formula; theory; remark; fragmentation energy at 0 K [eV]
gas-phase dissociation WOF4(NHMe2)⁺ (in loosely held pieces) → WOF4 + HNMe2⁺; ωB97M-V//ωB97X-D3(BJ); not checked against measurements; 0.33
gas-phase cleavage of the parent ion COS⁺ into the fragment ion CO⁺ and atomic S; ωB97M-V//ωB97X-D3(BJ); "not checked against measurements; unsure, as CCSD(T) disagrees"; 6.34
gas-phase dissociation SeH(OtBu)⁻ → Se(OtBu) + H⁻; ωB97M-V//ωB97X-D3(BJ); not checked against measurements; 2.75
the gas-phase dissociation GeH2(GeH3)⁻ → GeH(GeH3)⁻ + H; ωB97M-V//ωB97X-D3(BJ); not checked against measurements; 2.97